First-principles data

## bare Al(111), ordered monolayer of the sulfonic acid C10H5F17O3S (R-SO3H → RSO3* + ½ H2, R = 1H,1H,2H,2H-perfluorodecyl), 2.9 molecules per nm², 1 per cell
rev-vdW-DF2 results
remark: not checked against measurements
bare-substrate work function: 4.24 eV

## zinc-blende GaP (F-43m), S on P's site next to a vacancy of Ga, in its lowest form at each charge
HSE06 results
remark: the spin is unsure; not checked against measurements
formation energy relative to the unstrained crystal at -1.5% hydrostatic volume strain, defect charge 0: -74 meV
formation energy relative to the unstrained crystal at +1.5% hydrostatic volume strain, defect charge 0: 52 meV
E_f(ε) − E_f(0) for charge state q = 0, biaxial strain ε = -2% in the (001) plane, most favorable orientation: -186 meV
E_f(ε) − E_f(0) for charge state q = 0, biaxial strain ε = +2% in the (001) plane, most favorable orientation: 8 meV
formation energy at -1% strain under [110] uniaxial stress relative to the unstrained crystal, charge state 0, energetically most favourable orientation: -64 meV
formation energy at +1% strain under [110] uniaxial stress relative to the unstrained crystal, charge state 0, energetically most favourable orientation: -12 meV

## Ru(0001), with a quarter layer of O in hcp hollows (2×2), gain peak (mostly the antisymmetric C-H stretch of CH3 bonded to C) in the infrared difference spectrum (after less before, reacting groups only, field normal to the surface, 20 cm-1 line width) of the step ZnEt2 → ZnEt* + Et*, 1.0 nm² cell
r2SCAN+rVV10 results
remark: such values missed their lab check in r2SCAN+rVV10; the product may have lower forms
harm. freq.: 3049 cm⁻¹

## gas-phase dissociative ionization e⁻ + GaMe2(nBu) → GaMe(nBu)⁺ + CH3 + 2 e⁻
CCSD(T)//ωB97X-D3(BJ) results
remark: not checked against measurements
0 K thermochemical threshold energy: 8.87 eV

## Ge (Fd-3m, #227), ordered Se-for-Ge substitution (1 per 16 Ge sites), Ge₁₅Se (F-43m), uncharged cell, pure shear stress on (111) along [11-2], other stresses zero
r2SCAN results
strain along the plane normal under 21% shear: 1.2 %
strain along the plane normal under 24.5% shear: 1.0 %
strain along the plane normal under 28% shear: 0.8 %
strain along the plane normal under 31.5% shear: 0.5 %
strain along the plane normal under 35% shear: 0.2 %
strain along the plane normal under 35.9% shear: 0.1 %

## a-GaZnO (Ga:Zn = 1:5), Zn atom (bonded to 4 O; 3.26 Å from the defect) at an O vacancy (charge 0; the missing O was bonded to 4 Zn; nearest metals Zn at 1.5 Å, Zn at 1.8 Å, Zn at 1.9 Å, Zn at 2.5 Å and Zn at 3.3 Å)
HSE06 on r2SCAN geometries results
remark: such values missed their lab check; a learned potential made the glass
electric quadrupole interaction constant C_Q(⁶⁷Zn): -22.0 MHz

## cyclo[CH₂CH₂CH₂CH₂CH₂CH]* + * → cyclo[CH₂CH₂CH₂CH₂CHCH]* + H* over Ir(100)
rev-vdW-DF2 results
remark: not checked against measurements
reaction energy at infinite separation of the adsorbed species: -0.59 eV

## 2H-WS2 (P63/mmc) with Ti on 4.17% of the W sites (7.7×10²⁰ cm⁻³), bulk layered crystal, periodic array of neutral dopants, at the undoped r2SCAN+rVV10 lattice, no spin-orbit coupling
r2SCAN on r2SCAN+rVV10 geometries results
remark: not checked against measurements; its carriers just fill a band of the ordered array, and might be free in a random alloy
energy of the conduction valley at 0.25 along K→H above the CBM, undoped host: 0.168 eV
change in the conduction valley energy at 0.25 of the K→H path relative to the band edge due to doping: 0.007 eV